## supported Nb3 cluster on the bare (101̄0) facet of ZnO in the wurtzite (B4) structure
r²SCAN+rVV10 results
remark: this method missed its lab check; reactions weren't searched for, so a lower one may exist
energy of a surface-bond-breaking form relative to the ground-state intact form: -2.55 eV

## a-InGaO (In:Ga = 1:2), O atom (bonded to 2 In and 1 Ga at 1.83 to 2.26 Å), quenched sample no. 5, free of defects
r²SCAN results
remark: such values missed their lab check; a learned potential made the glass
¹⁷O quadrupole coupling C_Q (eQV_zz/h): 5.37 MHz
EFG tensor asymmetry: 0.23

## gallium phosphide (F4̄3m), P recoil, single 17.2 eV recoil along [0.17 -1 0.01] in a 144-atom cell at 0 K, 4-fold Ga coordination, launched 48° from the vector to a bonded neighbour, initial line of flight passing 1.6 Å from the Ga atom 4.2 Å ahead
RPBE on r²SCAN geometries results
remark: not checked against measurements
total formation energy of the relaxed residual defects: 7.26 eV

## reaction Ti(N(CH3)2)2Cl2* → Ti(CH3NCH2)(N(CH3)2)Cl2* + H* on Si/Ti-terminated C54-TiSi2(131) (axes a < b < c)
harmonic transition-state theory on RPBE//rev-vdW-DF2 results
remark: the barrier may be too low, as DFT didn't follow the whole path; it probably has a faster way to split
log10 of the forward rate constant in s⁻¹ at 200 °C: 4.7
log10 of the forward rate constant in s⁻¹ at 300 °C: 6.3
log10 of the forward rate constant in s⁻¹ at 400 °C: 7.4
log10 k_b (s⁻¹ per site, unit coverages) at 300 °C: 5.5
common logarithm of the reaction probability per molecule striking the surface from the gas at 300 °C: -7.8

## O/Cu(111) at a coverage of 6.1 atoms/nm², recoil ejection of Cu from the surface, outward normal kick of 7.139 eV, Cu site with 9 Cu-Cu and 1 Cu-O bonds to the surface, 1.13 Å down from the uppermost atom, 0.66 nm² surface cell at 0 K, one trajectory
r²SCAN molecular dynamics results
site-projected magnetic moment of the Cu (atomic spheres) at 12.89 fs: 0.00 μB
site-projected magnetic moment of the Cu (atomic spheres) at 23.27 fs: 0.00 μB
site-projected magnetic moment of the Cu (atomic spheres) at 36.31 fs: 0.00 μB
site-projected magnetic moment of the Cu (atomic spheres) at 47.91 fs: 0.00 μB
site-projected magnetic moment of the Cu (atomic spheres) at 63.17 fs: 0.00 μB
site-projected magnetic moment of the Cu (atomic spheres) at 80.34 fs: 0.00 μB

## interstitial-type O defect near the boundary of non-crystalline HfO₂ on non-crystalline Al₂O₃, 1.9 Å deep in a-Al₂O₃ from interface 1, coordination 1 Al + 2 Hf (q = +2), 2 Al + 1 Hf (q = -2)
r²SCAN results
remark: one site in one model; shallow levels aren't counted; the defect moves or rebonds away from this site; its depth differs with its charge
stable charge state at the VBM of amorphous HfO₂: 2 e
equilibrium charge state at E_F = E_C in a-HfO₂: -2 e

## hexagonal germanium dioxide, germanium-site vacancy paired with an oxygen-site vacancy (V_Ge–V_O), charge +1, spin 1/2, about C1 symmetry, nucleus: Ge with 4 O at 1.70 to 1.92 Å, part of the defect, 4.25 Å from the atom with the most spin
PBEsol on HSE06 geometries results
nuclear quadrupole coupling constant C_Q of ⁷³Ge: -60.6 MHz
site spin magnetisation (Voronoi-cell integration): 0.000 electrons

## aluminum nitride, hafnium substituting for aluminum paired with yttrium substituting for aluminum (Hf_Al–Y_Al), charge -1, spin 1, about Cs symmetry, nucleus: Al with 4 N at 1.82 to 1.90 Å, 5.47 Å from the atom with the most spin, mean of 2 alike
r²SCAN on HSE06 geometries results
remark: the sign means little, as η is near 1
quadrupole coupling constant C_Q(²⁷Al): -4.23 MHz

## inward fluorine diffusion at TaSi₂(101̄2) (Si-terminated), initial state: most stable subsurface site down to 2.15 Å, final state: most stable site 2.15–4.3 Å deep, moving atom: the most weakly adsorbed of 5 F per cell (4.9 nm⁻²), others remain adsorbed
BEEF-vdW on rescaled rev-vdW-DF2 geometries results
remark: not checked against measurements; a host atom moved far off its site; a lower route may have been missed; the saddle leads to a state with a displaced host atom; not the effective barrier, as the route passes a lower minimum that would trap the atom
energy of the saddle point relative to the starting site, without zero-point energy: 1.02 eV

## the aqueous cleavage of the Zr-O bond of Zr(OH)F2-OZr(OH)3 (a cluster model of ZrO2) by H3PO4, 3 further explicit waters, etchant at 1 mol/L, a path on which the metal first binds the new group
r²SCAN-D4/SMD//B3LYP-D4 results
remark: this method missed its lab check; the change with temperature is unreliable; the metal has fewer neighbors than in many solids, so may react far more easily than its film; the metal may hold too few waters; ωB97M-V's barriers on metals are below measured ones; forms with a further bridge, which can be much lower, were left out
log10 k (Eyring, per bond, k in s⁻¹, 80 °C, 1 M etchant): 5.3
log10 k (Eyring, per bond, k in s⁻¹, 160 °C, 1 M etchant): 6.6

## heavily aluminum-doped GaN (P63mc, 6.25% of the gallium replaced, 2.7×10²¹ dopant atoms/cm³), neutral dopants on a regular lattice, r2SCAN cell of the dopant-free crystal
r²SCAN results
remark: not checked against measurements
average relative change in lattice parameter for an unconstrained cell: -0.192 %
relative change in lattice parameter c on relaxing the cell: -0.230 %
eigenstrain perpendicular to the c axis: -0.174 %
(Δa/a)/N_dopant: -0.70 Å^3
computed ΔE_g from dopant-induced strain only: 0.041 eV

## three-reactant thermal ALD of ruthenium on the Ru(0001) facet, with a RuH₂(PF₃)₄ dose, then an O₂ dose, then a NH₃ dose, doses: 10 Pa for 2 s then 100 Pa for 10 s then 100 Pa for 10 s, with 5 s purges
a mean-field microkinetic model on r²SCAN+rVV10//rev-vdW-DF2 (worse than guessing on published processes) results
remark: this model missed its lab check; unlimited, CVD-like growth from an endless supply of gas, with solid RuO2 favoured; not yet steady
net Ru growth per cycle at 100 °C: 0.51 atoms/nm²

## reaction chd* → cyclo[CH2CHCHCHCHCH]* + H* on Ir(111) precovered with 3.1 acac per nm², 1.61 nm² cell, acac: acetylacetonate, chd: 1,3-cyclohexadiene
rev-vdW-DF2 results
remark: this method missed its lab check on clean surfaces' barriers; the layer has a lower arrangement that the search missed; the layer rearranges into a higher form than its reference, and a lower one may exist; the search may have missed a lower arrangement of the layer
activation energy (E_a) relative to the adsorbed reactant state: 0.88 eV
transition-state energy referenced to the vapor-phase reactant: 0.48 eV

## zinc-blende GaAs (F-43m), S on As's site next to a vacancy of As, net spin 1 μB at charge +1 and 0 μB at charge 0
r²SCAN results
remark: one charge is never the lowest (negative U); one vibration describes it poorly; from an extrapolated curve; such barriers missed their lab check, and real ones can be far lower
Marcus-theory energy barrier to hole capture, initial charge 0: 0.02 eV

## a free-standing (001) film of 10 cation layers cut from rutile (P42/mnm) TiO2, 2×2 cell, with 4 × (O replaced by 2 F) on each face per 84 Å² cell
r²SCAN on r²SCAN+rVV10 geometries results
remark: not checked against measurements
specific surface energy (mean of both faces, relative to the crystal and free HF and H2O at 0 K): -0.21 J m-2
oxygen-to-fluorine substitution energy of the bare film per O replaced by 2 F (reactant HF, byproduct H₂O, negative if favorable): -2.159 eV
size of the vacuum-level shift from one face to the other: 0.02 eV

## AlSb (F-43m) with C replacing 3.12% of the Sb atoms (5.4×10²⁰ cm⁻³), periodic dopant array, charge state q = 0, cell fixed to the undoped r2SCAN+rVV10 lattice, no SOC
HSE06 on r²SCAN geometries results
remark: not checked against measurements
Fermi level depth below the valence band maximum (undoped host, rigid-band approximation, same hole concentration): 0.177 eV
g(E_F) of the undoped host in the rigid-band model at equal hole concentration: 4.6e+21 per eV per cm³

## elementary step SiH₃N(CH₃)₂* → SiH₂N(CH₃)₂* + H* on the Si termination of tetragonal MoSi₂(112) at 5.6 nm⁻² I precoverage, in-plane cell area 1.24 nm²
harmonic transition-state theory on RPBE//rev-vdW-DF2 results
remark: the surface itself rearranges; the layer rearranges into a higher form than its reference, and a lower one may exist; the search may have missed a lower arrangement of the layer; any barrier to entering the layer is left out; may be too fast, as any rise to the separated fragments isn't counted
log10 γ (reaction probability per gas-phase collision with the surface, no blocking by the layer, 300 °C): -26.8

## α-cristobalite SiO₂(101) terminated by 4.9 non-geminal single silanol groups per nm², reaction O-Cu(acac)* + N2H4 → O-Cu(NHNH2)* + Hacac (co-reactant's ligand exchange; following O-H* + Cu(acac)2 → O-Cu(acac)* + Hacac; the grafted Cu is bonded to one O of the surface), A = 1.63 nm² per surface cell
r²SCAN+rVV10 results
d(Cu–N) at the TS (bond formed): 1.85 Å
distance between H and O at the transition state, the shorter of two bonds the reaction forms: 0.98 Å
TS bond distance H-O, longer of the two bonds formed in the reaction: 0.99 Å
d(N–H) at the TS (bond cleaved): 1.89 Å
d(O–H) at the TS (bond cleaved): 1.72 Å
R(Cu-O) in the transition-state geometry, shorter of the two bonds broken: 1.89 Å

## reaction Si₃H₈* → SiH₃SiH₂SiH₂* + H* on Si-terminated Mo₃Si(110) precovered with 3.7 PF₃ per nm², in-plane cell area 1.35 nm²
harmonic transition-state theory on optB88-vdW//rev-vdW-DF2 results
remark: the same calculation in rev-vdW-DF2 missed its lab check on clean surfaces' barriers; the layer rearranges into a higher form than its reference, and a lower one may exist
log10 of the forward rate constant in s⁻¹ at 200 °C: 12.3
log10 of the forward rate constant in s⁻¹ at 300 °C: 12.5
log10 of the forward rate constant in s⁻¹ at 400 °C: 12.6
log10 k_b (s⁻¹ per site, unit coverages) at 300 °C: 10.2
log10 γ (reaction probability per gas-phase collision with the surface, no blocking by the layer, 300 °C): 0.0

## Ge(100)-(2×1), with one H on each dimer atom, etch step (*Ge)2(*GeH)GeF + HF(g) → (*Ge)2GeF2 + *GeH2 (HF breaking the Ge-Ge dimer bond), 1.28 nm² cell
HSE06-D3(BJ)//r²SCAN+rVV10 with a ωB97M-V cluster correction results
remark: r2SCAN+rVV10 missed its lab check on barriers
activation energy from the adsorbed state: 1.61 eV

## In-Ga-Zn oxide (amorphous, 4:1:1 metal atomic ratio), O atom (bonded to 2 In and 1 Ga; 3.31 Å from the defect) at an O vacancy (charge +2; the missing O was bonded to 2 In and 1 Ga; nearest metals In at 2.0 Å, Ga at 2.1 Å, In at 2.7 Å, Zn at 3.1 Å and Ga at 3.1 Å)
r²SCAN results
remark: not checked against measurements; a learned potential made the glass; without the cell's charged background, about 0.2 eV higher per unit of positive charge; with the core hole its sign may differ
initial-state O 1s core-level binding energy shift relative to the O average in the defect-free film: 0.28 eV
initial-state contribution to the O 1s binding energy shift, referenced to the same atom with no defect present: -0.17 eV

## amorphous InGaZnO4 (cooled at 270 K/ps), O atom (neighbours Ga at 1.84 Å (which has 4 O), Zn at 2.02 Å (4 O), In at 2.03 Å (4 O); 3.01 Å from the defect) at an O vacancy (charge 0; the missing O was bonded to 1 In and 2 Zn; nearest metals Zn at 1.7 Å, Zn at 1.7 Å, In at 2.5 Å, Ga at 3.6 Å and Zn at 3.6 Å), 1 eV broadening, energy scale calibrated to ZnO's measured peak
LAK with a full core hole on r²SCAN geometries results
remark: not checked against measurements; a learned potential made the glass
cross section at the 1st of 5 maxima in the O K-edge NEXAFS spectrum: 0.38 Mb
O K-edge XAS peak cross-section (peak 2 of 5): 1.16 Mb
oxygen K-edge X-ray absorption cross section at peak 3 of 5: 0.62 Mb
absolute height of the 4th of 5 oxygen K-edge XAS peaks: 0.57 Mb
absolute height of the 5th of 5 oxygen K-edge XAS peaks: 0.47 Mb

## oxygen vacancy (V_O) in the vicinity of the GeO₂/Ge(110) interface, 2-coordinated site (all Ge) in amorphous GeO₂, 4.4 Å away from interface 1
TASK results
remark: one site in one model; one charge is only metastable; the same calculation in HSE06 missed its lab check
+2/+1 CTL with respect to the VBM of Ge: -0.49 eV
+2/0 CTL with respect to the VBM of Ge: -0.99 eV
+1/0 CTL with respect to the VBM of Ge: -1.48 eV

## Ti₂CN (I4₁/amd), vacancy-mediated migration of tin, alloy with ordered site occupancy, diffusing atom at a Ti lattice site, forming a pair with a missing Ti atom
PBEsol on r²SCAN geometries results
remark: not checked against measurements; activation energies built on it missed their lab check
E_m (3D): 4.45 eV
highest saddle-point energy for solute jumps, relative to the most stable solute–vacancy pair: 2.37 eV